amorphous As50Ge8Se42; r2SCAN with HSE06's shift (remark: a learned potential made the glass); refractive index at 1550 nm: 3.035
amorphous Ge₂₇Si₂₄Te₂₃Se₂₆ (at.%); r2SCAN with HSE06's shift (remark: a learned potential made the glass); refractive index at 1550 nm: 3.373